[harmonic transition-state theory on r2SCAN+rVV10//rev-vdW-DF2] the reaction NH* → H* + N* on Ir(211) precovered with 9.1 NH per nm², 1.09 nm² cell (remark: the same calculation in rev-vdW-DF2 missed its lab check on clean surfaces' barriers; the barrier may be too high, as the path starts above the reactants' lowest state; the layer rearranges into a higher form than its reference, and a lower one may exist): log10 of the forward rate coefficient in s⁻¹ at 200 °C = 2.0, log10 of the forward rate coefficient in s⁻¹ at 300 °C = 4.0, log10 of the forward rate coefficient in s⁻¹ at 400 °C = 5.5
[r2SCAN+rVV10 with HSE06 band edges] 2H-MoSe2 (P63/mmc), Ag on Mo's site (remark: not converged with the cell's size; less sure for a partly filled d or f shell): trap level Et − Ev (+/0) = 0.23 eV, donor ionization energy (+/0) = 1.16 eV